MoSTe (C2/m), on the lattice of HfSTe by DFT (r2SCAN) → net magnetic moment 0.6 μB per atom